Calculated properties

Q: What does DD-r2SCANH give for trigonal Sn2S3Te (space group P-3m1) (+1% (0001) biaxial strain, out-of-plane dimension fixed)?
A: The computed Eg is 1.34 eV.

Task: estimate the HSE result for MgSc2GeO6 (space group R3).
Answer: computed Eg 6.29 eV